r2SCAN run on Ir3PtRh3 (R-3) finished: ⟨q_Bader⟩(Rh) = 0.10 e, ⟨q_Bader⟩(Ir) = -0.02 e, ⟨q_Bader⟩(Pt) = -0.23 e
r²SCAN shifted to the HSE06 gap run on Fr3LaSb2O6 (P-3m1) finished: long-wavelength refractive index = 1.91, clamped-ion dielectric permittivity ε(∞) = 3.65, index of refraction at 589 nm = 1.97, optical anisotropy Δn in the long-wavelength limit = 0.067, birefringence at 589 nm = 0.081, V-number = 22